FeNa2TeO6 [R3, No. 146] was studied in r2SCAN+U shifted to the HSE06 gap, where its direct absorption coefficient at 589 nm equals 5.8 per μm.